We ran PET-MAD-S 1.6+D3(BJ) (machine-learned potential) on a sheet of B7N4P3 (No. 8) (1L nanosheet) and found that its enthalpy of formation is -0.43 eV/atom. When LiLa4Ti3O12 (No. 2) is calculated with HSE, the maximum site-projected spin moment is 0.651 μ_B. We ran GGA-PBEsol on K2CaSn2S4 (No. 12) and found that its hole effective mass mh* harmonically averaged over directions is 0.717 m_e, its G_VRH is 11.11 GPa, its E_VRH is 28.09 GPa, its ν_VRH is 0.264 and its vL (polycrystal) is 3.409 km/s. We ran vdW-DF2 on CsClF (No. 139) (remark: doubtful) and found that its hole effective mass mh* harmonically averaged over directions is 5.334 m_e. We ran GGA-PBEsol on the Mg2Ir3Sb(10-10) surface (No. 164) (d_slab = 11.5 Å) and found that its γ_surf is 1.66 J/m2. We ran r²SCAN on the (100) surface of Zr5Cu2Al (I4/mmm) (10.7 Å film) and found that its work function Φ is 3.69 eV. When neutral hydrogen in an interstitial position in ZnGa5O8 (No. 119) (calculated in a cell of 28 atoms) is calculated with HSE, the average DOS within approximately ±0.4 eV of the Fermi level is 0.040 states/eV per atom. We ran optPBE-vdW on a (11-20) film of CuIrS2 (approximately 14 Å thick, indexed in the unit cell of the ordered structure) and found that its conduction band minimum below the vacuum level is 5.15 eV. We ran vdW-DF on a neutral vacancy on the silver sublattice (5-fold site) in LaAg2Al2 (No. 129) (calculated in a cell of 40 atoms) and found that its average DOS within approximately ±0.4 eV of the Fermi level is 0.613 states/eV per atom. We ran LDA+SOC on a sheet of UO2F2 (R-3m) (4 layers) and found that its conduction band minimum below the vacuum level is 7.06 eV. We ran HSEsol on the FrSnTe3(001) surface (No. 2) (d_slab = 7.1 Å) and found that its calculated direct band gap is 0.864 eV. We ran PET-OMat-S (machine-learned potential) on Ca2Pt3InAl4 (P-4m2) and found that its elastic constant C44 is 26.62 GPa and its ν_VRH is 0.378.